r2SCAN+U+rVV10 gives Ca3MnCl8 (R-3m) a distance to the convex hull of 34 meV per atom and a theoretical density of 2.42 g/cm3.
r2SCAN with HSE06 band edges gives a vacancy on the Bi sublattice (V(Bi)) in Bi14Mo5O36 (C2) (growth environment most conducive to this defect, lattice site 4c (0.24, 0.0, 0.81)) (remark: further charges may be stable) an E_form (EF at midgap) of 2.32 eV.
r2SCAN+rVV10 gives the (001) surface of Ag2CdSnTe4 (I-42m) (ending in half a plane of Ag over 2 Te, from the bulk band edges) an electron affinity (EA) of 4.72 eV.
r2SCAN predicts that the Au_Ti–Ti_Au double antisite in TiAu2 (I4/mmm) (charge: 0) has an antisite pair formation energy (nearby sites) of 2.23 eV.